First-principles data

When the Ru-on-Al substitutional defect at a CsCl-type NiAl Σ5 (210)[001] symmetric tilt CSL boundary (segregant areal density 5.45 nm^-2) is calculated with PBEsol + Landauer transport (remark: the same calculation in r2SCAN missed its lab check on pure metals' clean boundaries; may not be converged), the solute-induced increase in specific grain boundary resistance is 0.505 fΩ m², the RA is 1.29 fΩ m², the average electron reflection coefficient is 56.8 % and the area-normalised Landauer conductance, G/A is 0.4411 ×10¹⁵ S/m².
When Co solute at the fcc Ir Σ3 (111)[1-10] STGB (coherent twin) (occupying Ir lattice sites, 3.12 solutes per nm²) is calculated with r2SCAN + Landauer transport (remark: this method missed its lab check on pure metals' clean boundaries; what a magnetic solute adds depends strongly on the functional; may not be converged), the solute-induced increase in specific grain boundary resistance is 0.148 fΩ m², the RA is 0.246 fΩ m², the average electron reflection coefficient is 31.8 % and the area-normalised Landauer conductance, G/A is 1.291 ×10¹⁵ S/m².
When silver on the Al sublattice at the Σ5 (310)[001] symmetric tilt grain boundary in L1₂-ordered Al3Sc (segregant areal density 0.95 nm^-2) is calculated with PBEsol + Landauer transport (remark: the same calculation in r2SCAN missed its lab check on pure metals' clean boundaries; may not be converged), the solute-induced increase in specific grain boundary resistance is 0.070 fΩ m², the RA is 1.82 fΩ m², the average electron reflection coefficient is 51.5 % and the area-normalised Landauer conductance, G/A is 0.2822 ×10¹⁵ S/m².
We ran PBEsol + Landauer transport on N at the Σ7 (321)[-111] symmetric tilt grain boundary in bcc W (interstitial, 5.32 solute atoms per nm²) (remark: the same calculation in r2SCAN missed its lab check on pure metals' clean boundaries; may not be converged) and found that its solute-induced increase in specific grain boundary resistance is 0.4 fΩ m², its RA is 1.50 fΩ m², its average electron reflection coefficient is 57.8 % and its area-normalised Landauer conductance, G/A is 0.3851 ×10¹⁵ S/m².
When Mg at the (11-23)[1-100] symmetric tilt grain boundary in hcp Ru (substituting for Ru, 1.21 solute atoms per nm²) is calculated with LAK + Landauer transport (remark: the same calculation in r2SCAN missed its lab check on pure metals' clean boundaries; may not be converged), the solute-induced increase in specific grain boundary resistance is 0.013 fΩ m², the RA is 0.670 fΩ m², the average electron reflection coefficient is 54.0 % and the area-normalised Landauer conductance, G/A is 0.8052 ×10¹⁵ S/m².
When Si at the Σ19 (331)[1-10] symmetric tilt grain boundary in fcc Al (substituting for Al, 2.88 solute atoms per nm²) is calculated with PBEsol + Landauer transport (remark: the same calculation in r2SCAN missed its lab check on pure metals' clean boundaries; may not be converged), the solute-induced increase in specific grain boundary resistance is 0.007 fΩ m², the RA is 0.346 fΩ m², the average electron reflection coefficient is 33.5 % and the area-normalised Landauer conductance, G/A is 0.9691 ×10¹⁵ S/m².
When Mo at the Σ3(112)[1-10] symmetric tilt GB in fcc Rh (occupying Rh lattice sites, 1.41 solutes per nm²) is calculated with r2SCAN + Landauer transport (remark: this method missed its lab check on pure metals' clean boundaries; the solute hardly binds there; the solute's site lies off the boundary plane; may not be converged), the solute-induced increase in specific grain boundary resistance is 0.039 fΩ m², the RA is 0.407 fΩ m², the average electron reflection coefficient is 48.5 % and the area-normalised Landauer conductance, G/A is 1.191 ×10¹⁵ S/m².
When Sn at the Σ19 (116)[1-10] symmetric tilt grain boundary in bcc Mo (substituting for Mo, 1.63 solute atoms per nm²) is calculated with r2SCAN + Landauer transport (remark: this method missed its lab check on pure metals' clean boundaries; may not be converged), the solute-induced increase in specific grain boundary resistance is 0.034 fΩ m², the RA is 0.885 fΩ m², the average electron reflection coefficient is 52.2 % and the area-normalised Landauer conductance, G/A is 0.5897 ×10¹⁵ S/m².
When the Zn-doped Σ13 (510)[001] symmetric tilt GB in fcc Cu (occupying Cu lattice sites, 3.07 solutes per nm²) is calculated with r2SCAN + Landauer transport (remark: this method missed its lab check on pure metals' clean boundaries; may not be converged), the solute-induced increase in specific grain boundary resistance is -0.003 fΩ m², the RA is 0.110 fΩ m², the average electron reflection coefficient is 11.0 % and the area-normalised Landauer conductance, G/A is 1.005 ×10¹⁵ S/m².
We ran r2SCAN + Landauer transport on tin substituted for nickel at the (011) twin boundary in MnP-structured NiSi (segregant areal density 1.51 nm^-2) (remark: this method missed its lab check on pure metals' clean boundaries; may not be converged) and found that its solute-induced increase in specific grain boundary resistance is 0.020 fΩ m², its RA is 1.86 fΩ m², its average electron reflection coefficient is 51.2 % and its area-normalised Landauer conductance, G/A is 0.2749 ×10¹⁵ S/m².
We ran PBEsol + Landauer transport on Cu substituting for Ru at the Σ7 (321)[-111] symmetric tilt grain boundary in CsCl-type RuAl (1.0 solute atoms per nm²) (remark: the same calculation in r2SCAN missed its lab check on pure metals' clean boundaries; may not be converged) and found that its solute-induced increase in specific grain boundary resistance is -0.13 fΩ m², its RA is 0.940 fΩ m², its average electron reflection coefficient is 56.2 % and its area-normalised Landauer conductance, G/A is 0.5982 ×10¹⁵ S/m².
We ran LAK + Landauer transport on P occupying Si sites at the (101) twin plane in C54 TiSi2 (2.49 solute atoms nm⁻², cell setting with a shortest and c longest) (remark: the same calculation in r2SCAN missed its lab check on pure metals' clean boundaries; the solute hardly binds there; the solute's site lies off the boundary plane; may not be converged) and found that its solute-induced increase in specific grain boundary resistance is 0.203 fΩ m², its RA is 1.17 fΩ m², its average electron reflection coefficient is 43.1 % and its area-normalised Landauer conductance, G/A is 0.3686 ×10¹⁵ S/m².